Calculated properties

We ran r²SCAN-D4//ωB97X-D3(BJ) on gaseous RuI2(CO)2 (name: dicarbonyldiiodoruthenium) (remark: not checked against measurements; probably a little low, as the bonds to iodine come out too short) and found that its EA (vertical) is 2.22 eV and its vertical detachment energy (VDE) of the anion is 3.89 eV. We ran CCSD(T)//ωB97X-D3(BJ) on gaseous CaI2 (name: calcium diiodide) (remark: not checked against measurements; probably a little low, as the bonds to iodine come out too short) and found that its EA (vertical) is 1.01 eV and its vertical detachment energy (VDE) of the anion is 1.48 eV.